First-principles data

With PBEsol, we obtain for NaAg4Br5 [I4/mmm] a θ_D^el of 159.3 K. With PBEsol, we obtain for SrCaCd2 [Fm-3m] a θ_D^el of 201.1 K.